Computed values

| formula | space group | system | experimental value | theory | remark | result |
|---|---|---|---|---|---|---|
| VFe2Co | No. 123 | - | - | PW91 | doubtful | net spin moment 1.12 Bohr magnetons per atom |
| HfZr3Si4 | Pm | - | - | LDA | - | enthalpy of formation -0.99 eV per atom |
| K2S3 | Cmc21 | - | - | GGA-PBEsol | - | mean clamped-ion dielectric constant 4.386; polarization-averaged long-wavelength refractive index 2.094 |
| lithium bismuthide (Li3Bi) | No. 71 | - | Li3Bi (Fm-3m): band gap 0.7 eV (thermal gap) | GW (G0W0@PBE) | - | calculated Eg 0.77 eV |
| ordered GaTe0.5Se0.5 | No. 160 | - | - | PBE+D3(BJ) | - | lattice parameter a 3.938 Å; c-axis lattice parameter 24.19 Å; density ρ 5.305 g/cc; average nearest-neighbor distance 2.517 Å; average nearest-neighbor distance around Ga (CN = 4) 2.551 Å |
| AlN | Fm-3m | C substituting for N, 3.7% C | - | GGA-PBE | doubtful: the moment doesn't fit the electron count, so bands are partly filled on this k-mesh | total magnetic moment per cell 0.787 μB; largest on-site spin moment 0.270 μB |
| MgZnAl4Se8 | F-43m | - | - | SevenNet-l3i5 (machine-learned potential) | - | bulk elastic modulus 67 GPa |
| WSSe | - | neutral sulfur monovacancy in a sheet, 36-atom cell, from the pure elements | - | GGA-PBE | doubtful: it includes the strain energy of another functional's geometry | ΔEf 3.04 eV |
| wurtzite InN | P63mc | (11-20) surface, 7.0 Å film | - | GGA-PBE | doubtful: it includes the strain energy of another functional's geometry | surface energy 1.33 J m⁻² |
| ZrPtS2Se2 | - | sulfur-site iodine (next to 1 Pt and 2 Zr) in a sheet, 8.33% I | - | LDA | doubtful | ionization potential (IP) 5.64 eV |
| lithium hexafluorophosphate (LiPF6) | No. 148 | phosphorus-site niobium, 1 in 4 | - | HSE06@PBE | - | calculated width of the largest electronic gap close to EF 7.650 eV; calculated occupied-unoccupied gap 7.650 eV |
| orthorhombic magnesium germanium nitride | No. 33 | neutral magnesium monovacancy, 32-atom cell | - | GGA-PBEsol | - | total magnetic moment per cell 2 μB; largest on-site spin moment 0.407 μB |